When tetragonal Ba₈Bi₄OF₂ (I4/mmm, tetragonal) is calculated with r2SCAN+rVV10, the net spin moment is 0.00 μ_B/atom.
We ran the Bethe-Salpeter equation (on r2SCAN's bands) on NaBrF4 (I4/mcm) and found that its lowest singlet exciton binding energy from the Bethe–Salpeter equation is 3.324 eV, its ΔEST is 858.2 meV, its splitting between the lowest singlet and the first non-dark singlet is 2230 meV and its splitting between the lowest singlet and the lowest bright exciton is 2241 meV.
We ran r2SCANh on Bi2MoO6 (Pca21) and found that its calculated minimum direct band gap is 3.21 eV, its calculated band gap in the presence of spin-orbit coupling is 3.16 eV, its ρ is 8.10 g/cc and its energy above the convex hull of competing phases is -18 meV per atom. Experiment gives it an optical gap of 2.7 eV (orthorhombic Aurivillius, approximate) and a density of 8.25 g/cm³ (γ, X-ray density, X-ray diffraction).
We ran r²SCAN on Sc6Sb5Te (C2/m) and found that its average volume per atom is 25.4 Å^3/atom.
When beta-hafnium molybdate (C2/c, monoclinic) is calculated with r²SCAN, the formation enthalpy is -2.55 eV/atom.
We ran r²SCAN on the (110) surface of cubic ordered HgTe₀.₇₅S₀.₂₅ (P4̄3m, cubic) and found that its γ_surf is 0.14 J m⁻².
When orthorhombic Bi₃InO₇ (C222₁, orthorhombic) is calculated with BSE on r2SCAN, the linear dichroism at the O 1s absorption edge is 2.95 Mb and the energy of the first O K-edge peak below the conduction band minimum (BSE) is 0.2 eV.
We ran HSE on orthorhombic Ag₂S₃ (Fdd2, orthorhombic) and found that its electronic part of the relative permittivity (εel) is 4.96, its frequency of the lowest-lying optic mode at the zone centre is 21 1/cm and its top of the phonon spectrum at Γ with the LO–TO correction applied is 488 1/cm.
When InPO4·H2O (P-1) is calculated with r2SCAN+rVV10, the shear modulus of elasticity is 44 GPa and the modulus of elasticity is 108 GPa.
We ran r²SCAN on the (32̄1̄2) surface of rhombohedral Ti₄Rh₃ (R3̄, rhombohedral) and found that its WF is 4.27 eV.
When tetragonal Tc₂Si (I4/mmm, tetragonal) is calculated with r²SCAN, the r.m.s. velocity on the Fermi surface is 6.53 10⁵ m/s, the ωp (E ∥ a) is 6.62 eV, the plasma frequency ωp along b is 6.62 eV and the ωp,c is 5.19 eV.
We ran r²SCAN on Ca2NiRhSn2 (Pmc21) and found that its ρ is 6.21 g/cc, its energy above the convex hull of competing phases is 13 meV per atom, its crystal binding energy relative to isolated atoms is 4.08 eV/atom and its density of states at the Fermi level is 0.49 per eV per atom.